Computed values

## the first transition state in the aqueous cleavage of the Si-O bond of Si(OH)2F-OSi(OH)3 (a cluster model of SiO2) by HF, no further explicit waters, etchant at 1 mol/L, associative path; at this point: Si-F forms and H transfer
B3LYP-D4/C-PCM results
Si-O distance (bond to the leaving group): 1.595 Å
magnitude of the imaginary frequency: 288 cm-1
Si-F distance (forming bond): 2.324 Å
angle between the forming bond and the bond to the leaving group: 87 degrees

## the first transition state in the aqueous cleavage of the Si-O bond of SiF3-OSi(OH)3 (a cluster model of SiO2) by OH⁻, 2 further explicit waters, etchant at 1 mol/L, associative path; at this point: Si-O forms and H transfer
B3LYP-D4/C-PCM results
Si-O distance (bond to the leaving group): 1.587 Å
magnitude of the imaginary frequency: 64 cm-1
Si-O distance (forming bond): 2.451 Å
angle between the forming bond and the bond to the leaving group: 84 degrees

## the third transition state in the aqueous cleavage of the Si-O bond of Si(OH)2F-OH by water (helped by H3PO4), 3 further explicit waters, etchant at 1 mol/L, associative path; at this point: H transfer
B3LYP-D4/C-PCM results
Si-O distance (bond to the leaving group): 1.790 Å
magnitude of the imaginary frequency: 545 cm-1

## first intermediate along the aqueous acid-hydrolysis pathway, with H3O⁺, for the Si-O bond of SiF3-OSiH3 (SiO2 cluster), 4 further explicit waters, etchant at 1 mol/L, associative path; at this point: adduct
B3LYP-D4/C-PCM results
Si-O distance (bond to the leaving group): 1.659 Å

## second intermediate in the aqueous cleavage of the Si-O bond of Si(OH)3-OH by HF2⁻, 6 further explicit waters, etchant at 1 mol/L, associative path; at this point: adduct
B3LYP-D4/C-PCM results
Si-O distance (bond to the leaving group): 1.876 Å
Si-F distance (new bond): 1.705 Å
angle between the new bond and the bond to the leaving group: 177 degrees

## second intermediate of Si-O bond cleavage by H3PO4 and H3O⁺ in water, computed on the Si(OSiH3)2(OH)-OH cluster model of SiO2, 3 further explicit waters, etchant at 1 mol/L, its parts already together, associative path; at this point: adduct
B3LYP-D4/C-PCM results
Si-O distance (bond to the leaving group): 2.036 Å

## first intermediate in Si–O bond rupture by aqueous HF2⁻ attack on a Si(OH)2F–OSiH3 cluster representing SiO2, 2 further explicit waters, etchant at 1 mol/L, associative path; at this point: adduct
B3LYP-D4/C-PCM results
Si-O distance (bond to the leaving group): 1.666 Å

## 3rd TS of Si-O scission in SiO2 wet etching (etchant HF, water solvent, cluster model SiF3-OSi(OH)3), 4 further explicit waters, etchant at 1 mol/L, associative path; at this point: H transfer
B3LYP-D4/C-PCM results
Si-O distance (bond to the leaving group): 1.852 Å
magnitude of the imaginary frequency: 441 cm-1

## protolytic elimination of HI from SiH2I2 + H2O2 to form SiH2IOOH in the gas phase
ωB97X-D3(BJ) results
Si-O distance (new bond in the first product): 1.67 Å
Si-O Mayer bond order (new bond in the first product): 1.18
Hirshfeld charge on the Si in the first product: 0.35 e
H-I distance (new bond in the second product): 1.61 Å
H-I Mayer bond order (new bond in the second product): 0.99

## the first transition state in the aqueous cleavage of the Si-O bond of SiF3-OAl(OH)3⁻ (a cluster model of a silicate of Al) by OH⁻, 3 further explicit waters, etchant at 1 mol/L, associative path; at this point: Si-O forms
B3LYP-D4/C-PCM results
remark: continuum solvation is poor at so high a charge
Si-O distance (bond to the leaving group): 1.569 Å
magnitude of the imaginary frequency: 187 cm-1
Si-O distance (forming bond): 2.215 Å
angle between the forming bond and the bond to the leaving group: 88 degrees

## the first intermediate in the aqueous cleavage of the Si-O bond of SiF3-OSiH3 (a cluster model of SiO2) by F⁻, 6 further explicit waters, etchant at 1 mol/L, associative path; at this point: adduct
B3LYP-D4/C-PCM results
Si-O distance (bond to the leaving group): 1.655 Å

## first transition state for Si–O bond cleavage in Si(OSiH3)(OH)2-OSiH3 (SiO2 cluster model) by H3PO4 in water, no further explicit waters, etchant at 1 mol/L, associative path; at this point: Si-O forms and H transfer
B3LYP-D4/C-PCM results
Si-O distance (bond to the leaving group): 1.764 Å
magnitude of the imaginary frequency: 187 cm-1
Si-O distance (forming bond): 1.851 Å
angle between the forming bond and the bond to the leaving group: 87 degrees

## first transition state in the aqueous cleavage of the Si-O bond of Si((CH2)3NH2)(OH)2-OSiH3 (a cluster model of a low-k film or a silane's monolayer) by acid hydrolysis with H3O⁺, 3 further explicit waters, etchant at 1 mol/L, associative path; at this point: Si-O forms
B3LYP-D4/C-PCM results
remark: a structure keeps a stray imaginary mode
Si-O distance (bond to the leaving group): 1.721 Å
magnitude of the imaginary frequency: 75 cm-1
Si-O distance (forming bond): 2.201 Å
angle between the forming bond and the bond to the leaving group: 175 degrees

## the second intermediate in the aqueous cleavage of the Si-O bond of SiF3-OZr(OH)3 (a cluster model of a silicate of Zr) by H3PO4, 3 further explicit waters, etchant at 1 mol/L, associative path; at this point: adduct
B3LYP-D4/C-PCM results
Si-O distance (bond to the leaving group): 1.799 Å

## third transition state in the aqueous cleavage of the Si-O bond of SiF3-OGa(OH)2(H2O) (a cluster model of a silicate of Ga) by HF2⁻, 3 further explicit waters, etchant at 1 mol/L, associative path; at this point: Si-F forms and H transfer
B3LYP-D4/C-PCM results
Si-O distance (bond to the leaving group): 1.722 Å
magnitude of the imaginary frequency: 86 cm-1
Si-F distance (forming bond): 2.895 Å
angle between the forming bond and the bond to the leaving group: 75 degrees

## intermediate in the aqueous cleavage of the Si-O bond of SiH(GeH3)2-OH (a cluster model of SiGe) by HF with H3O⁺, 3 further explicit waters, etchant at 1 mol/L, its parts already together, associative path; at this point: adduct
B3LYP-D4/C-PCM results
Si-O distance (bond to the leaving group): 2.450 Å
Si-F distance (new bond): 1.706 Å
angle between the new bond and the bond to the leaving group: 177 degrees

## protolytic elimination of HCl from SiHCl2OCH3 + CH3OH to form SiHCl(OCH3)2 in the gas phase
ωB97X-D3(BJ) results
Si-O distance (new bond in the first product): 1.62 Å
Si-O Mayer bond order (new bond in the first product): 1.24
Hirshfeld charge on the Si in the first product: 0.46 e
H-Cl distance (new bond in the second product): 1.28 Å
H-Cl Mayer bond order (new bond in the second product): 0.99

## second transition state in the aqueous cleavage of the Si-O bond of Si(OH)3-OAl(OH)2(H2O) (a cluster model of a silicate of Al) by HF with H3O⁺, 3 further explicit waters, etchant at 1 mol/L, its parts already together, associative path; at this point: 2 H transfers
B3LYP-D4/C-PCM results
Si-O distance (bond to the leaving group): 1.715 Å
magnitude of the imaginary frequency: 1141 cm-1

## second transition state for cleavage of the Si–O bond in the SiO2 cluster model SiF3-OSiF3 by HF2⁻ in water, 3 further explicit waters, etchant at 1 mol/L, associative path; at this point: Si-F forms and H transfer
B3LYP-D4/C-PCM results
Si-O distance (bond to the leaving group): 1.691 Å
magnitude of the imaginary frequency: 73 cm-1
Si-F distance (forming bond): 2.726 Å
angle between the forming bond and the bond to the leaving group: 72 degrees

## second transition state of Si-O bond breaking during aqueous etching of SiO2 with H3PO4 (modeled by the SiF3-OSiH3 cluster), 6 further explicit waters, etchant at 1 mol/L, associative path; at this point: Si-O forms
B3LYP-D4/C-PCM results
Si-O distance (bond to the leaving group): 1.675 Å
magnitude of the imaginary frequency: 86 cm-1
Si-O distance (forming bond): 3.160 Å
angle between the forming bond and the bond to the leaving group: 76 degrees

## intermediate in the aqueous cleavage of the Si-O bond of Si(CH2CH2CF3)(OH)2-OSiH3 (a cluster model of a low-k film or a silane's monolayer) by HF2⁻, 3 further explicit waters, etchant at 1 mol/L, associative path; at this point: adduct
B3LYP-D4/C-PCM results
Si-O distance (bond to the leaving group): 1.798 Å
Si-F distance (new bond): 1.747 Å
angle between the new bond and the bond to the leaving group: 175 degrees

## IM3 in the aqueous-phase reaction of HF2⁻ with the Si-O bond of Si(OSiH3)F2-OSiH3 (SiO2 cluster model), 6 further explicit waters, etchant at 1 mol/L, associative path; at this point: adduct
B3LYP-D4/C-PCM results
Si-O distance (bond to the leaving group): 1.895 Å

## the second transition state in the aqueous cleavage of the Si-O bond of SiF3-OGa(OH)2(H2O) (a cluster model of a silicate of Ga) by acid hydrolysis with H3O⁺, 3 further explicit waters, etchant at 1 mol/L, associative path; at this point: H transfer
B3LYP-D4/C-PCM results
Si-O distance (bond to the leaving group): 1.604 Å
magnitude of the imaginary frequency: 565 cm-1

## the second transition state in the aqueous cleavage of the Si-O bond of SiF3-OAl(OH)2(H2O) (a cluster model of a silicate of Al) by H3PO4, 3 further explicit waters, etchant at 1 mol/L, associative path; at this point: 2 H transfers
B3LYP-D4/C-PCM results
Si-O distance (bond to the leaving group): 1.663 Å
magnitude of the imaginary frequency: 692 cm-1